At the r2SCAN+rVV10 level, a supported Al_4 cluster on a single layer of MoTe₂ (lowest-energy non-flat-lying structure) shows a shortest Al-Al distance within the cluster of 2.55 Å, a shortest distance to a surface Te atom of 2.91 Å, a net Bader charge on the cluster of 0.99 e, a net Hirshfeld spin moment on the cluster of 1.2 μB and an adhesion energy against the free cluster frozen in this shape (positive if bound) of 1.93 eV.